Calculations on a P substitutional on O (next to 4 Zn) in ordered Cd₀.₅Zn₀.₅O [P3m1, trigonal] (1 in every 16 substituted) with DFT-r2SCAN yield a substitutional energy of 4.44 eV.
With DFT-PBEsol, we obtain for the (1 1 0) surface of GaP (7.7 Å thick film) a VBM depth below vacuum of 5.37 eV. Experiment gives it an ionisation energy of 5.98 eV (single crystal, (110) face, 1x1 surface).
Calculations on Hf2TaC3 [Immm] with DFT-PBEsol (remark: doubtful: it includes the strain energy of another functional's geometry) yield a ΔH_f of -0.92 eV/atom.
With RPBE, we obtain for Ti2MnCo [P4/mmm] a magnetic moment per atom of 0.04 μ_B/atom.